DFT results

| Formula | Symmetry | Functional | Vibrational contribution to the free energy at 50 K [meV/atom] | Vibrational contribution to the free energy at 100 K [meV/atom] | Vibrational contribution to the free energy at 200 K [meV/atom] | Vibrational contribution to the free energy at 298 K [meV/atom] | Vibrational contribution to the free energy at 600 K [meV/atom] | Vibrational contribution to the free energy at 1000 K [meV/atom] |
|---|---|---|---|---|---|---|---|---|
| xenon(IV) fluoride (XeF4) | P21/c, no. 14 | r2SCAN+rVV10 | 44 | 40 | 21 | -7 | -132 | -356 |
| Sr2SnN2 | Cmce | r²SCAN | 42 | 39 | 23 | -3 | -123 | -340 |
| rhodium diarsenide (RhAs2) | P21/c, no. 14 | r²SCAN | 37 | 35 | 21 | -3 | -120 | -334 |
| Ba2AgO2F | R-3m | r²SCAN | 35 | 29 | 7 | -25 | -166 | -411 |
| α-Na2PtO3 | - | r²SCAN | 63 | 62 | 53 | 37 | -48 | -218 |
| Nb2TeS3 | Pm, no. 6 | r2SCAN+rVV10 | 40 | 37 | 23 | -2 | -119 | -333 |
| Cu11V6O26 | P-1, no. 2 | r²SCAN | 68 | 67 | 57 | 40 | -47 | -218 |
| SiAsSe | Pnna, no. 52 | r2SCAN+rVV10 | 40 | 36 | 19 | -8 | -133 | -356 |